| Formula | Space group | Functional | Remark | ΔEf [eV atom⁻¹] |
|---|---|---|---|---|
| ordered Mg0.5Zn0.5Se | Pmc21, No. 26 | PBEsol | - | -0.9 |
| RuTa6W5 | Immm, No. 71 | PET-OMat-S (machine-learned potential) | - | -0.2 |
| CrWZr10 | P-1, No. 2 | r²SCAN | - | 0.1 |
| BaSc2Se4O12 | P-1 | r²SCAN | - | -2.0 |
| ClHN2Sr4 | R-3m, No. 166 | PET-OMAD-S (machine-learned potential) | - | -1.1 |
| BiTeY | P4/nmm, No. 129 | PBEsol | - | -1.1 |
| GeMn2Rh3 | P63/mmc, No. 194 | PET-OMat-S (machine-learned potential) | not the ground state | -0.1 |
| C2H4N4 | P21/c, No. 14 | r2SCAN+D3(BJ) | - | -0.1 |
| Ba2Cu4S5SeSn2Te2 | P1, No. 1 | r²SCAN | doubtful: it includes the strain energy of another functional's geometry | -0.8 |
| AgCu4NiSn2 | Pm, No. 6 | r²SCAN | - | 0.1 |
| In3LaPd2RhY2 | Amm2, No. 38 | LAK | - | -0.8 |
| Eu2STe | P4/mmm | r²SCAN | - | -2.1 |